First-principles data

transition-state theory on r²SCAN+rVV10 predicts that HfCl4 adsorbed on a full inhibitor layer of pivalic acid (bound by tBuCOOH + OH* → C5H9O2* + H2O; 3.3 per nm²) on amorphous HfO2 with 6.7 OH per nm² (1.19 nm² cell, gas at 10 Pa) (remark: not checked against measurements; it binds more strongly between the inhibitors; one patch of a glass that a learned potential made; rates may be too high at low temperature; with estimated vibrations) has a log10 of the equilibrium fractional coverage by the intact molecule, ignoring reactions (250 °C) of -9.1.